{"formula": "rock-salt LaSe", "sg": "Fm-3m", "case": "+0.5% biaxial strain in the (001) plane", "xc": "r2SCAN", "ρλ figure of merit for basal-plane transport [10⁻¹⁶ Ω m²]": 12.01, "c-axis resistivity scaling figure of merit (ρ_0λ) [10⁻¹⁶ Ω m²]": 11.56}
{"formula": "W (tungsten)", "sg": "Im-3m", "case": "+2% biaxial strain parallel to (111)", "xc": "LDA", "ρλ figure of merit for basal-plane transport [10⁻¹⁶ Ω m²]": 7.914, "c-axis resistivity scaling figure of merit (ρ_0λ) [10⁻¹⁶ Ω m²]": 7.757, "strain energy per atom [meV atom⁻¹]": 20.26, "average of the two in-plane principal stresses (tension taken as positive) [GPa]": 10.64}
{"formula": "TiMoC", "sg": "P3m1", "xc": "r2SCAN", "ρλ figure of merit for basal-plane transport [10⁻¹⁶ Ω m²]": 37.34, "c-axis resistivity scaling figure of merit (ρ_0λ) [10⁻¹⁶ Ω m²]": 30.76}
{"formula": "Al (aluminum)", "sg": "Fm-3m", "case": "ε_[001] = +2%, uniaxial", "xc": "PBE", "ρλ figure of merit for basal-plane transport [10⁻¹⁶ Ω m²]": 5.147, "c-axis resistivity scaling figure of merit (ρ_0λ) [10⁻¹⁶ Ω m²]": 4.922, "strain energy per atom [meV atom⁻¹]": 1.476, "uniaxial stress σ (positive in tension) [GPa]": 1.698}
{"formula": "B2 CoAl", "sg": "Pm-3m", "case": "-0.5% biaxial strain in the (001) plane", "xc": "rVV10", "ρλ figure of merit for basal-plane transport [10⁻¹⁶ Ω m²]": 18.10, "c-axis resistivity scaling figure of merit (ρ_0λ) [10⁻¹⁶ Ω m²]": 16.11, "strain energy per atom [meV atom⁻¹]": 0.576, "average of the two in-plane principal stresses (tension taken as positive) [GPa]": -1.470}
{"formula": "SrSi2", "sg": "P-3m1", "xc": "PBE", "ρλ figure of merit for basal-plane transport [10⁻¹⁶ Ω m²]": 31.42, "c-axis resistivity scaling figure of merit (ρ_0λ) [10⁻¹⁶ Ω m²]": 49.55}
{"formula": "ScAu2", "sg": "I4/mmm", "xc": "PBEsol", "ρλ figure of merit for basal-plane transport [10⁻¹⁶ Ω m²]": 15.44, "c-axis resistivity scaling figure of merit (ρ_0λ) [10⁻¹⁶ Ω m²]": 16.92}
{"formula": "AuGa2", "sg": "Fm-3m", "case": "+1.2% uniaxial strain along [001]", "xc": "r2SCAN", "ρλ figure of merit for basal-plane transport [10⁻¹⁶ Ω m²]": 10.94, "c-axis resistivity scaling figure of merit (ρ_0λ) [10⁻¹⁶ Ω m²]": 9.835, "strain energy per atom [meV atom⁻¹]": 0.016, "uniaxial stress σ (positive in tension) [GPa]": 0.165}
{"formula": "Li", "sg": "Im-3m", "case": "-4.5% biaxial strain in the (001) plane", "xc": "WC", "ρλ figure of merit for basal-plane transport [10⁻¹⁶ Ω m²]": 9.359, "c-axis resistivity scaling figure of merit (ρ_0λ) [10⁻¹⁶ Ω m²]": 9.412, "strain energy per atom [meV atom⁻¹]": -0.454, "average of the two in-plane principal stresses (tension taken as positive) [GPa]": 0.139}
{"formula": "AgCd", "sg": "Pm-3m", "case": "ε_[111] = +1.2%, uniaxial", "xc": "LDA", "ρλ figure of merit for basal-plane transport [10⁻¹⁶ Ω m²]": 8.756, "c-axis resistivity scaling figure of merit (ρ_0λ) [10⁻¹⁶ Ω m²]": 8.455, "strain energy per atom [meV atom⁻¹]": 1.232, "uniaxial stress σ (positive in tension) [GPa]": 1.875}
{"formula": "Al2TaRu3", "sg": "P4/mmm", "xc": "PBEsol", "ρλ figure of merit for basal-plane transport [10⁻¹⁶ Ω m²]": 14.17, "c-axis resistivity scaling figure of merit (ρ_0λ) [10⁻¹⁶ Ω m²]": 12.66, "Poisson's ratio ν_H in the Hill approximation": 0.277, "polycrystalline longitudinal sound velocity [km s⁻¹]": 6.152, "transverse sound velocity v_t of the polycrystalline aggregate [km s⁻¹]": 3.415, "θ_D from elastic constants [K]": 469.6}
{"formula": "HfNb2CN2", "sg": "P-3m1", "xc": "PBEsol", "ρλ figure of merit for basal-plane transport [10⁻¹⁶ Ω m²]": 7.193, "c-axis resistivity scaling figure of merit (ρ_0λ) [10⁻¹⁶ Ω m²]": 8.385, "Poisson's ratio ν_H in the Hill approximation": 0.255, "polycrystalline longitudinal sound velocity [km s⁻¹]": 7.231, "transverse sound velocity v_t of the polycrystalline aggregate [km s⁻¹]": 4.150, "θ_D from elastic constants [K]": 616.7}
{"formula": "ε-titanium dihydride", "sg": "I4/mmm", "xc": "r2SCAN", "ρλ figure of merit for basal-plane transport [10⁻¹⁶ Ω m²]": 16.55, "c-axis resistivity scaling figure of merit (ρ_0λ) [10⁻¹⁶ Ω m²]": 14.64}
{"formula": "nickeline (NiAs)", "sg": "P63/mmc", "case": "at 15 GPa", "xc": "PBEsol", "ρλ figure of merit for basal-plane transport [10⁻¹⁶ Ω m²]": 8.224, "c-axis resistivity scaling figure of merit (ρ_0λ) [10⁻¹⁶ Ω m²]": 7.597}
{"formula": "γ-TiCu", "case": "at a pressure of 4.5 GPa", "xc": "PBEsol", "ρλ figure of merit for basal-plane transport [10⁻¹⁶ Ω m²]": 9.214, "c-axis resistivity scaling figure of merit (ρ_0λ) [10⁻¹⁶ Ω m²]": 13.48}
{"formula": "LiPd", "sg": "P-6m2", "xc": "r2SCAN", "ρλ figure of merit for basal-plane transport [10⁻¹⁶ Ω m²]": 9.273, "c-axis resistivity scaling figure of merit (ρ_0λ) [10⁻¹⁶ Ω m²]": 34.86}
{"formula": "rock-salt zirconium mononitride", "sg": "Fm-3m", "case": "-1% biaxial strain parallel to (001)", "xc": "PBEsol", "ρλ figure of merit for basal-plane transport [10⁻¹⁶ Ω m²]": 6.488, "c-axis resistivity scaling figure of merit (ρ_0λ) [10⁻¹⁶ Ω m²]": 6.643, "strain energy per atom [meV atom⁻¹]": 4.883, "average of the two in-plane principal stresses (tension taken as positive) [GPa]": -6.897}
{"formula": "rock-salt LaS", "sg": "Fm-3m", "case": "+2% biaxial strain in the (001) plane", "xc": "PBEsol", "ρλ figure of merit for basal-plane transport [10⁻¹⁶ Ω m²]": 11.75, "c-axis resistivity scaling figure of merit (ρ_0λ) [10⁻¹⁶ Ω m²]": 10.62, "strain energy per atom [meV atom⁻¹]": 13.69, "average of the two in-plane principal stresses (tension taken as positive) [GPa]": 4.206}
{"formula": "hexagonal vanadium diboride", "xc": "r2SCAN", "ρλ figure of merit for basal-plane transport [10⁻¹⁶ Ω m²]": 7.941, "c-axis resistivity scaling figure of merit (ρ_0λ) [10⁻¹⁶ Ω m²]": 6.178}
{"formula": "NaIn", "sg": "Fd-3m", "case": "-1.2% biaxial strain parallel to (001)", "xc": "PBEsol", "ρλ figure of merit for basal-plane transport [10⁻¹⁶ Ω m²]": 30.69, "c-axis resistivity scaling figure of merit (ρ_0λ) [10⁻¹⁶ Ω m²]": 26.42, "strain energy per atom [meV atom⁻¹]": 0.552, "average of the two in-plane principal stresses (tension taken as positive) [GPa]": -0.335}
{"formula": "HfTaC", "sg": "P3m1", "case": "in the unit cell of HfMoC", "xc": "PBEsol", "ρλ figure of merit for basal-plane transport [10⁻¹⁶ Ω m²]": 7.973, "c-axis resistivity scaling figure of merit (ρ_0λ) [10⁻¹⁶ Ω m²]": 9.088}
{"formula": "Mo2RuCu", "sg": "P4mm", "case": "in the unit cell of Ti2RuCu", "xc": "r2SCAN", "ρλ figure of merit for basal-plane transport [10⁻¹⁶ Ω m²]": 9.287, "c-axis resistivity scaling figure of merit (ρ_0λ) [10⁻¹⁶ Ω m²]": 10.77}
{"formula": "rock-salt scandium monosulfide", "sg": "Fm-3m", "case": "under biaxial strain of +3% in the (111) plane, other dimensions fixed", "xc": "RPBE", "ρλ figure of merit for basal-plane transport [10⁻¹⁶ Ω m²]": 9.376, "c-axis resistivity scaling figure of merit (ρ_0λ) [10⁻¹⁶ Ω m²]": 9.565, "strain energy per atom [meV atom⁻¹]": 19.08, "average of the two in-plane principal stresses (tension taken as positive) [GPa]": 5.363}
{"formula": "TiGa2", "sg": "I4/mmm", "case": "in the unit cell of TiAl2", "xc": "PBEsol", "ρλ figure of merit for basal-plane transport [10⁻¹⁶ Ω m²]": 11.89, "c-axis resistivity scaling figure of merit (ρ_0λ) [10⁻¹⁶ Ω m²]": 15.08}
{"formula": "L12 LaPd3", "sg": "Pm-3m", "case": "-3.6% biaxial strain parallel to (001)", "xc": "r2SCAN", "ρλ figure of merit for basal-plane transport [10⁻¹⁶ Ω m²]": 19.14, "c-axis resistivity scaling figure of merit (ρ_0λ) [10⁻¹⁶ Ω m²]": 17.68, "strain energy per atom [meV atom⁻¹]": 27.61, "average of the two in-plane principal stresses (tension taken as positive) [GPa]": -7.469}
{"formula": "rock-salt LaSb", "sg": "Fm-3m", "case": "-3% biaxial strain in the (001) plane, other dimensions held", "xc": "PBEsol", "ρλ figure of merit for basal-plane transport [10⁻¹⁶ Ω m²]": 76.71, "c-axis resistivity scaling figure of merit (ρ_0λ) [10⁻¹⁶ Ω m²]": 80.95, "strain energy per atom [meV atom⁻¹]": 33.01, "average of the two in-plane principal stresses (tension taken as positive) [GPa]": -5.720}
{"formula": "Ti2CN", "sg": "R-3m", "xc": "r2SCAN", "ρλ figure of merit for basal-plane transport [10⁻¹⁶ Ω m²]": 8.481, "c-axis resistivity scaling figure of merit (ρ_0λ) [10⁻¹⁶ Ω m²]": 9.184}
{"formula": "Ti2PtAl", "sg": "P3m1", "xc": "r2SCAN", "ρλ figure of merit for basal-plane transport [10⁻¹⁶ Ω m²]": 10.39, "c-axis resistivity scaling figure of merit (ρ_0λ) [10⁻¹⁶ Ω m²]": 57.75}
{"formula": "3R-CaSi2", "sg": "R-3m", "xc": "optB88-vdW", "ρλ figure of merit for basal-plane transport [10⁻¹⁶ Ω m²]": 60.14, "c-axis resistivity scaling figure of merit (ρ_0λ) [10⁻¹⁶ Ω m²]": 40.36}
{"formula": "Ca2N", "sg": "R-3m", "xc": "r2SCAN", "ρλ figure of merit for basal-plane transport [10⁻¹⁶ Ω m²]": 21.93, "c-axis resistivity scaling figure of merit (ρ_0λ) [10⁻¹⁶ Ω m²]": 293.8}
{"formula": "beta-tin", "case": "at a pressure of 6 GPa", "xc": "r2SCAN", "ρλ figure of merit for basal-plane transport [10⁻¹⁶ Ω m²]": 8.029, "c-axis resistivity scaling figure of merit (ρ_0λ) [10⁻¹⁶ Ω m²]": 8.937}
{"formula": "TaWMo", "sg": "I4mm", "xc": "PBE", "ρλ figure of merit for basal-plane transport [10⁻¹⁶ Ω m²]": 9.188, "c-axis resistivity scaling figure of merit (ρ_0λ) [10⁻¹⁶ Ω m²]": 11.00}